Simulation summary

monoclinic S4 Sn1 V1 (P2/m), on the lattice of VSnSe4 by HSE → total magnetic moment per atom 0.0 μ_B/atom